Simulation summary

Crystal & Space group & Case & Method & Remark & Result \\
\hline
Pca2₁ Hf0.5Zr0.5O2 with 6.25% La on cation sites, compensated by vacancies on 1.56% of O sites & - & zero stress, single Hf15Zr15La2O63 SQS, lowest-energy unconstrained switching path found, 32 f.u. reversed & DFT (PBEsol) & not checked against measurements & ferroelectric switching energy barrier 41.4 meV per formula unit \\
tetragonal (P42/nmc) ZrO2 with Ga on 3.12% of the cation sites and Nb on 3.12% of the cation sites & - & stress-free, one quasi-random Zr30GaNbO64 cell & DFT (PBEsol) & the same calculation in r2SCAN+rVV10 missed its lab check & energy above the polar orthorhombic phase (Pca2_1) 10.3 meV per formula unit \\
one CH4 molecule on free-standing graphene with a six-atom hole (one ring) whose 6 rim atoms are replaced by N & - & - & RPBE-D3(0) on r2SCAN+rVV10 geometries & r2SCAN+rVV10 missed its lab check on the few such cases measured; one such state, which may not be the lowest & energy relative to the free gas (dissociated and chemisorbed) -0.42 eV \\
inward migration of N at the NiSi2(111) surface with Si termination & - & N coverage 2.0 atoms/nm², from the most stable surface site to the most stable subsurface site up to 2.58 Å deep & rev-vdW-DF2 & not checked against measurements & overall energy barrier without zero-point correction 1.11 eV; ZPE correction to the activation energy -0.01 eV; preexponential factor A at 300 °C 5.7e+12 s⁻¹ \\
MgO & - & tin incorporated on the magnesium sublattice (Sn_Mg), 1e20 neutral defects per cm³ at 300 K, in the relaxation time approximation & HSE06 (partly with r2SCAN force constants) + T-matrix and Boltzmann transport & the same calculation in r2SCAN missed its lab check & frequency at which the cumulative κL reaches 50% of its total 6.3 THz; phonon MFP Λ at κ_cum/κL = 50% 22 nm \\
4H-SiC & P6_3mc & carbon–oxygen complex (C_i–O_i), 4H polytype, charge -1, spin 1/2, about Cs symmetry, nucleus: C with 1 C at 1.41 Å, 1 O at 1.42 Å and 2 Si at 1.83 to 1.84 Å, part of the defect, 1.41 Å from the atom with the most spin & DD-PBE0 on HSE06 geometries & - & A_iso(¹³C) -9.09 MHz; b(¹³C) (where A∥ = a + 2b) 9.68 MHz; atomic spin population (Voronoi partitioning) 0.074 electrons \\
gaseous Rh(SiH3)(CO)3 & - & name: tricarbonyl(silyl)rhodium & ωB97X-D3(BJ) & - & θ_max(C–Rh–Si) 179 ° \\
Pca2₁ Hf0.5Zr0.5O2 with 3.12% Ba on cation sites, compensated by vacancies on 1.56% of O sites & - & (111) film, εxx = εyy = -2%, single SQS cell (Zr16Hf15BaO63) & DFT (LDA) & not checked against measurements & a-axis lattice constant 5.172 angstrom; unit-cell edge b 4.965 angstrom; unit-cell dimension along the c axis 5.000 angstrom \\